intermediate (IM) on the aqueous-phase pathway for Ga–O bond breaking by H<sub>3</sub>PO<sub>4</sub> in the GaF<sub>2</sub>(H<sub>2</sub>O)-OGa(OH)<sub>2</sub>(H<sub>2</sub>O) cluster model of Ga<sub>2</sub>O<sub>3</sub>, 3 further explicit waters, etchant at 1 mol/L, a path on which the metal first binds the new group; at this point: with the bond whole and a new group other than water on the metal
functional: B3LYP-D4/C-PCM
length of the Ga–O bond to the leaving group: 2.000 angstrom